Computed values

We ran harmonic transition-state theory on rev-vdW-DF2 on the reaction Mo(PhEt)2* → Mo(cyclo[C(CHCH3)CHCHCHCHCH])(PhEt)* + H* on Mo(110) precovered with 4.6 CN per nm² (1.75 nm² cell, PhEt: ethylbenzene) (remark: this method missed its lab check on clean surfaces' barriers; any barrier to entering the layer is left out) and found that its log10 of the unblocked reaction probability per gas-surface encounter at 300 °C (no blocking by the layer) is 0.0.